Computed values

DFT (PBEsol) run on Pca21-phase ZrO2 with Mo on 6.25% and vacancies on 3.12% of the cation sites, the vacancies compensating the dopant charge, stress-free, one quasi-random Zr29Mo2O64 cell, lowest unconstrained path found for polarization reversal in 32 formula units (remark: not checked against measurements) finished: switching barrier = 21.5 meV per formula unit
DFT (PBEsol) run on boron-doped Hf0.5Zr0.5O2 in the polar Pca2_1 phase, B on 12.5% of cation sites with compensating V_O on 3.12% of O sites, stress-free, one quasi-random Hf14Zr14B4O62 cell, uniform polarization reversal through the tetragonal structure (remark: not checked against measurements; the tetragonal structure is no minimum here, so the path may pass by others) finished: switching barrier = 98.4 meV per formula unit, energy of the reversed state relative to the start, with the dopants left in place = 12.6 meV per formula unit, spontaneous polarization (half the charge switched along c) = 41.0 μC/cm²
r2SCAN+rVV10 run on wurtzite AlN with 8.33% Zn and 4.17% V on the cation sublattice, stress-free, one quasi-random Al42Zn4V2N48 cell, uniform polarization reversal through the layered hexagonal structure (remark: not checked against measurements) finished: switching barrier = 215.5 meV per formula unit, energy of the reversed state relative to the start, with the dopants left in place = 4.1 meV per formula unit, spontaneous polarization (half the charge switched along c) = 133.8 μC/cm²
DFT (PBEsol) run on polar orthorhombic (Pca21) ZrO2 with Nd on 6.25% of the cation sites and compensating vacancies on 1.56% of the O sites, stress-free, one quasi-random Zr30Nd2O63 cell, lowest unconstrained path found for polarization reversal in 32 formula units (remark: not checked against measurements) finished: switching barrier = 27.2 meV per formula unit